Computed values

HSE06 run on GaN, mercury replacing gallium (Hg_Ga), q = +1, S = 1, approx. Cs point group finished: sum of Ga atomic spin populations = -0.04 electrons, sum of Hg atomic spin populations = 0.15 electrons, sum of N atomic spin populations = 1.89 electrons
optB88-vdW on rev-vdW-DF2 geometries run on clean Ta(110) single-crystal surface, ordered monolayer of the phosphonic acid C12H11O3P (R-PO(OH)2 → RPO3H* + ½ H2, R = biphenyl-4-yl), 4.35 molecules/nm², 2 per cell (remark: not checked against measurements; noisy by about 0.05 eV) finished: WF of the uncoated surface = 4.99 eV
LC-ωPBE-D3(BJ)/SMD//B3LYP-D4 run on aqueous cleavage of the Si-C bond of SiF3-CH2OH (a cluster model of a low-k film, as made or after a plasma) by OH⁻, 3 added explicit waters, c(etchant) = 1 mol/L, along the associative path (remark: this method missed its lab check) finished: Gibbs free energy barrier at 25 °C (largest rise from the reactants or any preceding minimum) = 138.4 kJ/mol, log10 of the pseudo-first-order Eyring rate constant per bond in s⁻¹ at 25 °C and 1 mol/L etchant = -11.4
HSE06 run on N vacancy near the pseudomorphic Al0.5Ga0.5N/GaN(0001) interface, GaN side of interface 1, the Ga-face (0001) of GaN facing Al0.5Ga0.5N, 1.6 Å in, 4 Ga neighbours (remark: one site in one model; a metastable level; this method missed its lab check) finished: vertical transition level relative to the valence band maximum of GaN, q = +3 → +2 = 1.44 eV, reorganization energy in the final charge state, q = +3 → +2 = 0.96 eV, vertical transition level relative to the valence band maximum of GaN, q = +2 → +3 = -0.31 eV, reorganization energy in the final charge state, q = +2 → +3 = 0.79 eV, offset ΔQ of the potential energy minima in the configuration coordinate diagram, +3/+2 = 3.9 amu^½ Å
rev-vdW-DF2 on r²SCAN+rVV10 geometries run on organosilicate glass (SiCOH) with one methyl group to three Si (modelled as Si30C10O55H30), reaction Si-O + CH3OH → Si-OCH3 + H-O of one molecule with one Si-O bond, at one 1.6 Å bond picked as typical, with the attacked Si bonded to 4 O, and the leaving O to 2 Si at an angle of 147° to the bond (remark: the same calculation in r2SCAN+rVV10 missed its lab check on reaction energies; the glass is a bond-switching model) finished: energy of the product minus that of the free molecule plus the empty glass = 0.22 eV
r²SCAN+rVV10 run on freestanding (001)-oriented monoclinic ZrO2 (P21/c) thin film with a thickness of 6 cation layers, 2×1, bare, 1 Ge for Zr per cell (54 Å²), dopants in the cation layer just beneath the outermost one (remark: not checked against measurements) finished: Ge doping energy ΔE with uptake of GeO2 (rutile) and release of ZrO2 (monoclinic) = 0.372 eV per Ge, change in vacuum-level discontinuity on dopant incorporation (surface near the dopants minus remote surface) = 0.14 eV
B3LYP-D4/C-PCM run on the first intermediate in the aqueous cleavage of the Si-O bond of Si(OH)3-OSiH3 (a cluster model of SiO2) by H3PO4, 1 further explicit water, etchant at 1 mol/L, associative path; at this point: adduct finished: length of the Si–O bond to the leaving group = 1.703 Å
r²SCAN run on amorphous In-Ga-Zn oxide (In:Ga:Zn = 1:1:4), O atom (bonded to 1 In and 3 Zn; 3.31 Å from the defect) at an O vacancy (charge +2; the missing O was bonded to 1 In and 3 Zn; nearest metals Zn at 1.8 Å, Zn at 2.0 Å, Zn at 2.2 Å, In at 2.4 Å and Ga at 3.5 Å) (remark: such values missed their lab check; a learned potential made the glass; the sign means little, as η is near 1) finished: C_Q(¹⁷O) = -1.84 MHz, electric field gradient asymmetry parameter = 0.97
rev-vdW-DF2 run on OH-terminated α-cristobalite SiO2(101) with 4.9 single Si-OH groups per nm², band of the Si-O stretch of OH bonded to Si (mixed with the bend of OH bonded to Si; motion of the slab's own bonds; the lower in wavenumber of 2 such; 2 modes per cell) at the reacting site after the step Hf-O-H* + HfCl4 → Hf-O-HfCl3* + HCl (earlier: HfCl4 binds at O-H and loses Cl as HCl, then H2O replaces the grafted group's Cl with OH, releasing HCl (three times)), A_cell = 1.6 nm² (remark: the product may have lower forms) finished: mean bond distance of the stretching bonds = 1.640 Å
r²SCAN on r²SCAN+rVV10 geometries run on bare, unpassivated (001) surface of the monoclinic polymorph of ZrO2, surface Zr atom (bonded to 6 O, and to O of the adsorbate; 1.1 Å below the adsorbate-free surface's top heavy atom) beside reacted MeOH (split into CH3O (on Zr) and H (on O)), areal coverage of 0.93 per square nanometer (remark: the surface is metastable, as it has a lower form; other products may be lower) finished: ground-state Bader charge of Zr = 2.66 e, QTAIM charge of Zr in the presence of the core hole, including the hole's charge = 2.70 e
r²SCAN with HSE06 band edges run on ferroelectric TaLiO3, iron at an interstitial site (Fe_i) (remark: a lower state may be missing; a charge may not be stable) finished: lowest charge state that is stable = -2 e
LAK on r²SCAN geometries run on amorphous In-Zn oxide (In:Zn = 1:5), O atom (neighbours Zn at 1.96 Å (which has 4 O), Zn at 1.97 Å (4 O), Zn at 2.02 Å (4 O), In at 2.15 Å (3 O); 3.09 Å from the defect) at an O vacancy holding one H (charge -1; as H on metal; the missing O was bonded to 2 In and 2 Zn; nearest metals Zn at 1.8 Å, Zn at 2.0 Å, In at 2.3 Å, In at 2.7 Å and Zn at 3.4 Å) (remark: such values missed their lab check; a learned potential made the glass; it may ionize in a larger cell; metals trap two of the electrons, and in HSE06 such forms are almost never as stable as charge +1) finished: C_Q(¹⁷O) = 0.80 MHz, electric field gradient asymmetry parameter = 0.67